Relaxed structures from a DFT study of these cases:
- an O vacancy with added H near the interface of amorphous Al2O3 on β-Ga2O3(-201)
- an O vacancy near the interface of amorphous Al2O3 on β-Ga2O3(-201)

They can include metastable forms and reference structures, such as a clean host or a free molecule. Learned potentials proposed many of the starting structures, and made any amorphous part.

A periodic cell (Al48Ga60HO161, charge +1), relaxed in r2SCAN:
270
Lattice="10.5862 0 0 0.3246 10.5813 0 0 0 25.3893" pbc="T T T"
Al 0.474 9.905 0.043
Al 6.81 2.948 0.086
Ga 5.99 8.72 0.131
Ga 7.819 0.306 0.246
Ga 3.652 6.681 0.223
Ga 9.783 2.192 0.316
Ga 1.642 4.213 0.477
O 3.315 4.886 0.844
O 5.428 6.98 0.782
O 7.632 9.199 0.969
O 0.862 2.671 1.087
O 8.457 3.321 1.131
O 0.371 5.516 1.099
O 8.377 6.125 1.147
O 4.758 9.985 1.11
O 9.599 0.445 1.166
O 3.827 1.947 1.229
O 6.559 1.485 1.312
O 6.048 4.121 1.262
O 2.595 7.718 1.294
O 10.478 8.491 1.305
O 1.847 10.442 1.316
Ga 4.263 3.823 2.14
Ga 6.368 5.942 2.066
Ga 2.035 1.619 2.21
Ga 8.662 8.136 2.152
Ga 3.208 9.301 2.17
Ga 1.024 7.226 2.264
Ga 5.021 0.819 2.447
Ga 9.327 5.091 2.52
Ga 7.197 2.925 2.613
Ga 10.83 10.145 2.644
O 2.679 3.25 3.139
O 7.097 7.42 3.111
O 4.879 5.367 3.191
O 3.289 0.418 3.306
O 9.859 6.785 3.277
O 5.442 2.559 3.387
O 7.654 4.657 3.372
O 2.025 6.067 3.445
O 4.264 8.221 3.429
O 1.466 8.863 3.417
O 0.614 1.108 3.494
O 10.446 3.946 3.487
O 9.242 9.482 3.458
O 6.434 10.283 3.519
O 8.329 1.783 3.576
Ga 3.726 6.549 4.003
Ga 5.964 8.566 4.033
Ga 1.583 4.394 4.063
Ga 7.772 0.125 4.162
Ga 9.999 2.289 4.165
Ga 3.168 0.543 5.168
Ga 7.545 4.793 5.247
Ga 9.732 6.926 5.156
Ga 5.345 2.667 5.252
Ga 1.361 8.984 5.263
O 4.871 0.969 5.732
O 7.066 3.092 5.735
O 9.261 5.23 5.71
O 0.833 7.306 5.75
O 3.05 9.451 5.757
O 1.452 4.505 5.925
O 6.384 5.991 5.944
O 3.633 6.637 5.893
O 8.576 8.091 5.95
O 5.841 8.729 5.91
O 7.67 0.288 5.999
O 2.038 1.742 5.966
O 9.855 2.42 5.999
O 4.191 3.875 5.953
O 10.768 10.198 5.98
Ga 0.487 1.157 6.996
Ga 8.089 2.046 7.026
Ga 2.652 3.276 6.984
Ga 10.272 4.168 6.997
Ga 4.828 5.409 6.96
Ga 1.876 6.261 6.975
Ga 7.03 7.514 6.974
Ga 4.075 8.377 6.965
Ga 9.214 9.616 6.997
Ga 6.237 10.501 6.99
O 9.303 0.8 8.009
O 6.526 1.469 8.003
O 0.901 2.921 7.999
O 8.709 3.599 8.003
O 3.079 5.04 7.992
O 0.328 5.683 8.005
O 5.262 7.14 7.984
O 2.508 7.802 7.971
O 7.445 9.251 7.997
O 4.7 9.908 7.992
O 1.528 0.082 8.216
O 3.707 2.208 8.205
O 5.879 4.335 8.203
O 8.072 6.438 8.207
O 10.254 8.542 8.216
Ga 3.224 0.526 8.769
Ga 5.385 2.666 8.798
Ga 7.559 4.781 8.812
Ga 9.76 6.869 8.8
Ga 1.363 8.982 8.782
Ga 9.193 0.914 9.871
Ga 0.786 3.047 9.864
Ga 2.974 5.155 9.866
Ga 5.168 7.256 9.855
Ga 7.345 9.367 9.864
O 0.307 1.358 10.411
O 2.49 3.469 10.407
O 4.67 5.585 10.432
O 6.863 7.684 10.423
O 9.038 9.809 10.418
O 3.117 0.644 10.627
O 8.034 2.119 10.627
O 10.209 4.244 10.625
O 3.999 8.444 10.612
O 1.249 9.096 10.638
O 6.182 10.578 10.607
O 5.29 2.778 10.657
O 7.466 4.897 10.674
O 1.819 6.344 10.656
O 9.66 6.993 10.662
Ga 1.352 0.28 11.634
Ga 6.48 1.53 11.642
Ga 4.639 9.985 11.619
Ga 3.53 2.411 11.667
Ga 8.665 3.659 11.656
Ga 5.696 4.53 11.712
Ga 0.257 5.765 11.681
Ga 7.889 6.63 11.715
Ga 2.453 7.872 11.656
Ga 10.083 8.736 11.67
O 1.987 1.806 12.645
O 10.706 10.284 12.635
O 4.736 1.17 12.71
O 6.93 3.294 12.734
O 4.128 3.954 12.67
O 6.324 6.064 12.708
O 8.528 8.171 12.667
O 2.878 9.609 12.662
O 7.518 0.45 12.835
O 9.712 2.583 12.835
O 1.297 4.678 12.849
O 9.117 5.407 12.774
O 0.685 7.528 12.778
O 5.678 8.91 12.826
O 3.46 6.843 12.942
Ga 9.218 0.902 13.345
Ga 0.822 3.001 13.39
Ga 7.363 9.351 13.402
Ga 2.966 5.149 13.454
Ga 5.157 7.269 13.46
Al 2.805 9.719 14.43
Al 4.681 1.198 14.511
Al 6.892 3.366 14.529
Al 9.147 5.47 14.597
Al 0.576 7.619 14.589
O 4.463 10.141 14.941
O 6.309 1.745 15.005
O 1.307 0.226 15.146
O 8.548 3.849 15.089
O 0.198 5.952 15.113
O 2.182 8.214 15.143
O 9.097 0.971 15.186
O 0.75 2.903 15.221
O 5.672 4.514 15.208
O 7.275 9.475 15.246
O 3.537 2.295 15.348
O 2.888 5.032 15.264
O 8.025 6.656 15.317
O 5.342 7.359 15.307
O 10.003 8.73 15.391
Al 6.44 6.055 15.915
Al 1.875 1.699 15.999
Al 7.324 0.643 16.1
Al 4.077 3.88 16.086
Al 9.658 2.703 16.211
Al 5.578 9.035 16.153
Al 10.515 10.33 16.162
Al 1.371 5.128 16.434
Al 8.477 8.268 16.408
Al 2.369 8.281 16.941
O 5.674 0.101 17.068
O 0.13 1.346 17.125
O 7.998 2.205 17.1
O 10.491 4.149 17.186
O 8.75 10.169 17.219
O 1.528 6.758 17.333
O 6.77 8.047 17.323
O 3.97 9.025 17.252
O 2.665 4.149 17.431
O 6.932 5.217 17.39
O 1.062 9.416 17.447
O 2.634 1.015 17.537
O 5.111 3.47 17.661
O 9.316 7.161 17.706
Al 4.118 0.116 17.909
Al 6.985 3.375 18.082
Al 1.114 0.387 18.261
Al 8.205 5.919 18.353
Al 3.83 4.07 18.715
Al 0.346 7.39 18.651
Al 7.828 0.539 18.781
Al 10.232 4.085 18.914
O 8.476 4.241 18.995
Al 6.654 8.258 19.088
O 6.646 1.898 19.19
O 10.748 5.721 19.542
O 2.159 7.855 19.636
O 4.397 0.41 19.667
O 4.225 5.499 19.676
O 7.46 6.768 19.73
O 4.956 8.313 19.685
O 7.584 9.613 19.677
O 1.217 0.141 19.935
O 9.177 0.66 19.873
O 0.477 2.859 19.876
O 10.342 8.544 19.9
O 3.518 2.909 20.017
Al 3.674 7.13 20.095
Al 5.232 2.012 20.284
Al 1.964 3.051 20.824
Al 1.286 9.053 20.828
Al 9.089 9.563 20.811
Al 4.453 9.669 20.788
Al 10.579 1.233 20.857
O 5.843 3.65 21.043
Al 0.398 5.827 21.277
Al 5.065 5.237 21.355
Al 8.03 6.46 21.372
O 1.706 4.643 21.685
O 9.308 5.21 21.812
O 4.209 6.824 21.782
O 2.964 9.403 21.772
O 8.666 7.995 21.903
O 10.66 10.189 21.868
O 5.393 1.411 22.002
O 1.58 1.81 21.961
O 0.946 7.328 21.994
O 5.618 9.251 22.047
O 6.507 6.095 22.195
O 9.501 2.139 22.264
O 8.188 10.502 22.315
Al 6.199 0.007 22.739
Al 5.561 3.039 22.787
O 4.312 4.371 22.811
Al 9.07 3.719 22.853
Al 5.527 7.614 22.85
Al 9.38 0.496 23.152
Al 2.661 4.732 23.21
H 7.014 4.788 23.285
O 7.263 3.838 23.47
Al 3.136 9.414 23.564
Al 1.745 1.704 23.688
Al 1.002 7.373 23.729
Al 8.657 8.254 23.658
O 6.95 7.943 24.003
O 3.081 0.548 24.103
O 2.066 3.384 24.184
O 2.214 6.136 24.204
O 9.889 7 24.217
O 4.292 8.152 24.174
O 0.242 0.987 24.334
O 1.57 8.941 24.275
O 9.522 9.649 24.337
O 9.805 4.147 24.393
O 5.412 2.441 24.466
O 6.147 10.48 24.471
Al 4.504 0.985 25.176
Al 9.598 5.651 25.305

A periodic cell (Al48Ga60HO161, charge +1), relaxed in r2SCAN:
270
Lattice="10.5862 0 0 0.3246 10.5813 0 0 0 25.3893" pbc="T T T"
Ga 6.002 8.753 0.137
Al 0.467 9.886 0.067
Ga 3.669 6.697 0.229
Ga 7.834 0.369 0.267
Ga 9.784 2.239 0.373
Ga 1.669 4.225 0.466
O 3.349 4.886 0.827
O 5.437 7.017 0.795
O 7.643 9.246 0.964
O 0.927 2.657 1.054
O 0.393 5.518 1.088
O 4.745 10 1.101
O 9.624 0.447 1.17
O 6.586 1.589 1.227
O 6.098 4.147 1.225
O 8.369 6.189 1.165
O 3.817 1.935 1.257
O 2.594 7.715 1.298
O 10.482 8.483 1.303
O 1.849 10.437 1.312
O 8.746 3.45 1.407
Ga 6.412 5.974 2.063
Ga 8.667 8.125 2.135
Ga 2.044 1.627 2.229
Ga 4.279 3.847 2.162
Ga 3.201 9.301 2.177
Ga 1.022 7.205 2.267
Ga 5.014 0.854 2.439
Ga 7.243 2.965 2.537
Ga 9.346 5.009 2.515
Ga 10.836 10.144 2.658
O 7.104 7.46 3.116
O 2.709 3.259 3.159
O 4.901 5.389 3.171
O 3.29 0.417 3.315
O 9.877 6.751 3.268
O 5.47 2.583 3.355
O 7.63 4.699 3.383
O 4.27 8.238 3.431
O 1.47 8.859 3.419
O 0.616 1.114 3.493
O 2.052 6.067 3.45
O 9.244 9.48 3.453
O 6.44 10.316 3.488
O 8.317 1.796 3.58
O 10.493 3.957 3.566
Ga 3.748 6.561 4.001
Ga 5.968 8.601 4.024
Ga 1.621 4.4 4.095
Ga 7.78 0.136 4.153
Ga 9.995 2.295 4.163
Ga 9.746 6.91 5.139
Ga 3.18 0.543 5.174
Ga 5.366 2.672 5.226
Ga 7.552 4.795 5.245
Ga 1.373 8.974 5.266
O 4.888 0.976 5.721
O 7.074 3.096 5.748
O 9.263 5.229 5.734
O 0.843 7.298 5.754
O 3.06 9.451 5.763
O 4.209 3.872 5.948
O 3.65 6.64 5.893
O 8.596 8.08 5.948
O 5.856 8.741 5.902
O 7.68 0.282 5.994
O 2.051 1.742 5.97
O 9.862 2.411 6.006
O 1.478 4.511 5.952
O 6.393 5.993 5.95
O 10.783 10.192 5.98
Ga 0.497 1.155 6.994
Ga 8.103 2.043 7.024
Ga 2.67 3.274 6.987
Ga 10.283 4.164 7.003
Ga 4.843 5.407 6.957
Ga 1.888 6.257 6.982
Ga 7.046 7.513 6.965
Ga 4.089 8.375 6.964
Ga 9.226 9.608 6.987
Ga 6.25 10.502 6.981
O 9.313 0.791 8.009
O 6.542 1.462 8.006
O 0.913 2.915 8.003
O 8.724 3.59 8.017
O 3.102 5.039 7.997
O 0.343 5.676 8.019
O 5.276 7.144 7.983
O 2.521 7.799 7.974
O 7.457 9.246 7.993
O 4.713 9.911 7.987
O 1.537 0.082 8.22
O 3.721 2.207 8.208
O 5.89 4.336 8.209
O 8.079 6.44 8.214
O 10.264 8.541 8.22
Ga 3.236 0.523 8.766
Ga 5.401 2.662 8.793
Ga 7.572 4.778 8.809
Ga 9.771 6.866 8.797
Ga 1.374 8.98 8.779
Ga 9.207 0.906 9.866
Ga 0.799 3.04 9.863
Ga 2.991 5.147 9.866
Ga 5.184 7.25 9.851
Ga 7.359 9.358 9.857
O 0.317 1.353 10.418
O 2.502 3.463 10.412
O 4.685 5.582 10.439
O 6.874 7.68 10.43
O 9.049 9.804 10.423
O 3.131 0.638 10.627
O 8.05 2.109 10.633
O 10.225 4.234 10.633
O 4.014 8.437 10.611
O 1.262 9.089 10.638
O 6.198 10.568 10.607
O 5.305 2.771 10.655
O 7.48 4.89 10.676
O 1.835 6.335 10.658
O 9.672 6.984 10.664
Ga 1.365 0.272 11.632
Ga 6.494 1.521 11.636
Ga 4.653 9.976 11.613
Ga 3.544 2.403 11.664
Ga 8.679 3.651 11.655
Ga 5.711 4.521 11.709
Ga 0.271 5.757 11.679
Ga 7.903 6.621 11.714
Ga 2.468 7.863 11.651
Ga 10.096 8.727 11.666
O 2.002 1.796 12.648
O 10.72 10.274 12.638
O 4.751 1.161 12.708
O 6.942 3.285 12.736
O 4.145 3.944 12.671
O 6.34 6.053 12.713
O 8.544 8.16 12.67
O 2.893 9.599 12.66
O 7.527 0.444 12.84
O 9.722 2.579 12.843
O 9.128 5.394 12.779
O 0.698 7.517 12.773
O 5.689 8.904 12.83
O 1.311 4.673 12.853
O 3.474 6.835 12.942
Ga 9.229 0.895 13.338
Ga 0.836 2.994 13.384
Ga 7.377 9.342 13.394
Ga 2.982 5.14 13.452
Ga 5.172 7.259 13.455
Al 2.821 9.704 14.426
Al 4.698 1.189 14.505
Al 6.901 3.356 14.527
Al 9.156 5.452 14.6
Al 0.585 7.603 14.58
O 4.478 10.133 14.945
O 6.323 1.736 15.014
O 1.323 0.212 15.141
O 8.553 3.831 15.106
O 0.208 5.937 15.114
O 2.196 8.195 15.133
O 9.108 0.966 15.185
O 0.764 2.893 15.22
O 5.684 4.501 15.214
O 7.289 9.466 15.242
O 3.555 2.289 15.336
O 2.901 5.023 15.264
O 8.035 6.641 15.318
O 5.353 7.348 15.305
O 10.012 8.716 15.377
Al 6.45 6.043 15.916
Al 1.899 1.691 15.976
Al 7.339 0.621 16.091
Al 4.088 3.87 16.087
Al 5.592 9.023 16.147
Al 10.523 10.312 16.149
Al 9.673 2.681 16.211
Al 1.379 5.108 16.427
Al 8.491 8.252 16.401
Al 2.386 8.247 16.925
O 5.698 0.087 17.076
O 0.147 1.32 17.122
O 8.01 2.166 17.139
O 10.495 4.132 17.185
O 3.979 9.012 17.25
O 8.777 10.154 17.215
O 1.539 6.731 17.335
O 6.781 8.044 17.317
O 2.671 4.128 17.427
O 6.942 5.21 17.395
O 1.076 9.381 17.423
O 2.666 1.004 17.51
O 5.116 3.459 17.671
O 9.334 7.15 17.694
Al 4.142 0.107 17.909
Al 6.987 3.375 18.093
Al 1.163 0.344 18.204
Al 8.218 5.918 18.357
Al 3.831 4.069 18.719
Al 0.351 7.38 18.651
Al 7.845 0.571 18.753
Al 10.229 4.074 18.909
O 8.476 4.229 18.998
Al 6.658 8.277 19.079
O 6.657 1.91 19.219
O 10.705 5.714 19.562
O 2.133 7.823 19.628
O 4.393 0.424 19.666
O 4.229 5.51 19.657
O 7.485 6.8 19.71
O 4.952 8.323 19.68
O 7.596 9.639 19.662
O 0.483 2.831 19.847
O 1.259 0.071 19.878
O 9.166 0.724 19.907
O 10.33 8.556 19.895
O 3.5 2.925 20.038
Al 3.665 7.131 20.081
Al 5.231 2.036 20.3
Al 0.118 1.146 20.755
Al 1.939 3.092 20.83
Al 1.281 8.989 20.833
Al 9.07 9.564 20.812
Al 4.438 9.678 20.782
O 5.854 3.68 21.043
Al 0.315 5.824 21.307
Al 5.054 5.269 21.355
Al 7.974 6.508 21.378
H 8.559 2.003 21.549
O 1.645 4.66 21.685
O 4.127 6.845 21.776
O 2.935 9.402 21.758
O 10.656 10.233 21.849
O 1.478 1.828 21.939
O 9.208 5.24 21.854
O 8.65 8.033 21.915
O 5.398 1.441 22.002
O 0.895 7.336 21.999
O 5.593 9.278 22.047
O 6.434 6.2 22.118
O 9.234 2.239 22.218
O 8.178 10.562 22.301
Al 6.176 0.03 22.746
Al 5.543 3.09 22.805
O 4.266 4.397 22.761
Al 5.489 7.629 22.838
Al 8.781 3.857 22.992
Al 9.368 0.435 23.193
Al 2.635 4.764 23.191
O 7.139 3.601 23.64
Al 3.1 9.396 23.553
Al 1.705 1.722 23.679
Al 0.972 7.364 23.745
Al 8.637 8.219 23.687
O 6.922 7.975 23.999
O 2.998 0.528 24.087
O 2.031 3.405 24.146
O 2.191 6.142 24.21
O 9.865 6.97 24.221
O 4.263 8.153 24.167
O 0.182 1.03 24.279
O 1.54 8.936 24.271
O 9.538 9.605 24.325
O 5.111 2.451 24.444
O 9.732 4.145 24.42
O 6.107 10.519 24.466
Al 4.402 0.954 25.169
Al 6.548 2.999 25.303
Al 9.576 5.648 25.347

A periodic cell (Al48Ga60HO161, charge +1), relaxed in r2SCAN:
270
Lattice="10.5862 0 0 0.3246 10.5813 0 0 0 25.3893" pbc="T T T"
Ga 6.031 8.729 0.128
Al 0.512 9.827 0.066
Ga 3.677 6.684 0.2
Ga 7.883 0.304 0.286
Ga 9.888 2.013 0.305
H 8.715 3.851 0.53
Ga 1.65 4.217 0.459
O 3.346 4.866 0.827
O 5.455 6.996 0.789
O 7.643 9.227 1.009
O 0.926 2.64 1.077
O 0.398 5.542 1.09
O 4.775 9.984 1.095
O 9.656 0.36 1.229
O 6.631 1.61 1.163
O 6.145 4.137 1.199
O 8.4 6.199 1.199
O 3.842 1.913 1.265
O 2.632 7.695 1.308
O 10.508 8.439 1.316
O 1.883 10.406 1.337
O 8.838 3.443 1.422
Ga 6.422 5.987 2.071
Ga 2.059 1.605 2.236
Ga 4.262 3.842 2.166
Ga 8.691 8.133 2.169
Ga 3.236 9.279 2.18
Ga 1.065 7.195 2.275
Ga 5.014 0.835 2.443
Ga 7.205 2.97 2.522
Ga 9.395 5.084 2.56
Ga 10.88 10.112 2.694
O 7.125 7.451 3.143
O 2.719 3.239 3.171
O 4.921 5.37 3.166
O 3.308 0.401 3.323
O 5.473 2.575 3.341
O 9.906 6.777 3.308
O 7.658 4.687 3.362
O 4.304 8.225 3.433
O 1.502 8.835 3.443
O 0.635 1.107 3.508
O 8.337 1.814 3.518
O 2.081 6.048 3.455
O 9.266 9.479 3.482
O 6.466 10.322 3.479
O 10.511 3.958 3.553
Ga 3.773 6.553 4.011
Ga 5.995 8.607 4.038
Ga 7.804 0.158 4.144
Ga 1.639 4.388 4.109
Ga 10.009 2.296 4.158
Ga 3.186 0.546 5.184
Ga 5.368 2.676 5.227
Ga 7.556 4.802 5.236
Ga 9.756 6.922 5.179
Ga 1.388 8.972 5.291
O 4.899 0.978 5.71
O 7.085 3.096 5.718
O 9.27 5.227 5.721
O 0.86 7.295 5.767
O 3.078 9.451 5.766
O 4.211 3.879 5.94
O 6.4 6 5.943
O 3.663 6.642 5.896
O 5.869 8.752 5.908
O 7.693 0.3 5.982
O 2.056 1.749 5.971
O 9.864 2.414 5.995
O 1.482 4.511 5.958
O 8.599 8.092 5.96
O 10.793 10.195 5.982
Ga 0.502 1.16 7
Ga 8.106 2.052 7.018
Ga 2.675 3.278 6.996
Ga 10.286 4.168 7.006
Ga 4.851 5.412 6.961
Ga 1.897 6.258 6.998
Ga 7.051 7.521 6.977
Ga 4.098 8.381 6.976
Ga 9.232 9.622 6.997
Ga 6.257 10.51 6.984
O 9.316 0.801 8.006
O 6.544 1.476 7.993
O 0.912 2.919 8.003
O 8.722 3.599 8.004
O 3.107 5.043 7.999
O 0.343 5.682 8.018
O 5.285 7.151 7.985
O 2.529 7.806 7.979
O 7.463 9.264 7.994
O 4.72 9.921 7.987
O 1.547 0.082 8.214
O 3.729 2.208 8.202
O 5.899 4.337 8.197
O 8.088 6.442 8.208
O 10.274 8.544 8.216
Ga 3.24 0.529 8.775
Ga 5.405 2.669 8.799
Ga 7.576 4.785 8.813
Ga 9.775 6.875 8.806
Ga 1.379 8.986 8.789
Ga 9.201 0.92 9.871
Ga 0.792 3.053 9.869
Ga 2.986 5.162 9.876
Ga 5.178 7.266 9.859
Ga 7.353 9.378 9.864
O 0.315 1.361 10.408
O 2.499 3.473 10.401
O 4.684 5.593 10.429
O 6.874 7.693 10.419
O 9.048 9.815 10.414
O 5.861 0.007 10.601
O 3.123 0.651 10.629
O 8.039 2.126 10.622
O 10.214 4.251 10.624
O 4.005 8.454 10.611
O 1.257 9.103 10.641
O 5.298 2.785 10.654
O 7.473 4.904 10.672
O 1.826 6.353 10.655
O 9.668 7.001 10.665
Ga 1.356 0.287 11.639
Ga 6.486 1.537 11.642
Ga 4.645 9.994 11.623
Ga 3.535 2.418 11.667
Ga 8.67 3.666 11.657
Ga 5.703 4.537 11.713
Ga 0.262 5.774 11.684
Ga 7.894 6.639 11.715
Ga 2.458 7.881 11.661
Ga 10.088 8.743 11.673
O 1.989 1.817 12.641
O 10.709 10.292 12.634
O 4.737 1.175 12.707
O 6.933 3.299 12.73
O 4.131 3.964 12.663
O 6.328 6.074 12.704
O 8.532 8.18 12.667
O 2.881 9.615 12.666
O 7.523 0.453 12.829
O 9.717 2.587 12.829
O 1.304 4.685 12.843
O 9.12 5.414 12.768
O 0.689 7.535 12.781
O 5.686 8.918 12.823
O 3.466 6.85 12.939
Ga 9.22 0.908 13.346
Ga 0.824 3.01 13.39
Ga 7.369 9.358 13.408
Ga 2.97 5.157 13.456
Ga 5.162 7.279 13.458
Al 2.799 9.723 14.437
Al 4.675 1.202 14.51
Al 6.888 3.37 14.528
Al 9.14 5.48 14.592
Al 0.57 7.627 14.596
O 4.459 10.145 14.939
O 6.303 1.748 14.996
O 1.302 0.243 15.135
O 8.545 3.858 15.074
O 0.191 5.956 15.107
O 9.092 0.975 15.183
O 0.747 2.922 15.22
O 5.665 4.519 15.198
O 2.174 8.222 15.153
O 7.272 9.482 15.25
O 3.532 2.303 15.338
O 2.884 5.043 15.264
O 8.015 6.665 15.306
O 5.336 7.366 15.303
O 9.993 8.739 15.392
Al 6.433 6.06 15.907
Al 1.869 1.714 15.993
Al 7.315 0.656 16.105
Al 4.068 3.886 16.083
Al 9.644 2.714 16.206
Al 5.57 9.041 16.155
Al 10.51 10.34 16.16
Al 1.355 5.127 16.43
Al 8.466 8.272 16.41
Al 2.353 8.284 16.959
O 5.662 0.111 17.061
O 0.118 1.363 17.119
O 7.98 2.228 17.073
O 10.469 4.157 17.184
O 8.735 10.185 17.231
O 1.503 6.755 17.332
O 6.757 8.056 17.324
O 3.96 9.031 17.252
O 2.644 4.144 17.422
O 6.925 5.221 17.376
O 1.057 9.441 17.43
O 2.627 1.029 17.529
O 5.094 3.485 17.655
O 9.303 7.159 17.696
Al 4.106 0.123 17.901
Al 6.969 3.38 18.072
Al 1.106 0.406 18.25
Al 8.198 5.912 18.35
Al 3.808 4.08 18.71
Al 0.322 7.37 18.66
Al 7.797 0.524 18.797
Al 10.198 4.071 18.91
O 8.447 4.226 18.983
Al 6.634 8.239 19.093
O 6.625 1.894 19.166
O 10.683 5.71 19.555
O 2.131 7.875 19.593
O 4.375 0.412 19.657
O 4.187 5.515 19.665
O 7.454 6.757 19.718
O 4.938 8.306 19.696
O 7.551 9.604 19.691
O 1.174 0.155 19.923
O 9.121 0.665 19.918
O 0.441 2.845 19.872
O 10.322 8.56 19.874
O 3.491 2.908 20
Al 3.629 7.138 20.096
Al 5.217 2.023 20.266
Al 1.938 3.042 20.808
Al 1.262 9.065 20.789
Al 9.07 9.542 20.805
Al 4.432 9.673 20.777
Al 10.545 1.242 20.866
O 5.819 3.669 21.012
Al 5.031 5.26 21.348
Al 0.3 5.764 21.301
Al 7.977 6.426 21.383
O 1.648 4.619 21.669
O 2.926 9.39 21.739
O 4.12 6.838 21.786
O 1.569 1.792 21.941
O 9.212 5.155 21.851
O 8.656 7.97 21.862
O 10.645 10.175 21.873
O 5.408 1.409 21.968
O 0.911 7.276 21.953
O 6.425 6.167 22.132
O 5.558 9.274 22.074
O 9.486 2.147 22.351
O 8.188 10.428 22.383
Al 6.181 0.016 22.736
Al 5.531 3.053 22.753
O 4.259 4.377 22.759
Al 5.499 7.608 22.829
Al 8.831 3.684 22.971
Al 9.405 0.492 23.169
Al 2.62 4.725 23.174
Al 3.116 9.364 23.524
O 7.133 3.442 23.618
Al 8.633 8.338 23.589
Al 1.759 1.684 23.66
Al 1 7.351 23.677
O 6.941 7.993 23.985
O 3.043 0.475 24.08
O 1.985 3.388 24.155
O 2.184 6.109 24.205
O 9.886 7.099 24.184
O 4.278 8.124 24.176
O 0.317 0.897 24.34
O 1.571 8.891 24.264
O 5.004 2.439 24.403
O 9.508 9.68 24.388
O 9.529 4.288 24.494
O 6.188 10.551 24.486
Al 4.411 0.912 25.166
Al 6.423 2.972 25.249
Al 9.607 5.828 25.322
